DFT results

rVV10 gives a two-dimensional structure of WMoSSe₃ in P2₁/m (2-layer stack) a theoretical minimum direct band gap of 1.459 eV.
r2SCAN predicts that In substituting for Mg in MgSc2Au4Al in R-3m (1 in 4) has a substitution energy of 0.34 eV.
PBEsol gives the (110) facet of anatase hafnia (8.4 Å thin film) an E_surf of 1.77 J m⁻².
HSE06 gives TiNi₁₂Sb₃ in P4/mmm an incompressibility of 193 GPa.